First-principles data

formula, symmetry, system, method, calculated VBM–CBM gap [eV]
Zr5Te2Se2, C2/m, -, DFT-LDA, 0.0
ZrMo2O8, -, sheet, DFT (PBEsol), 3.3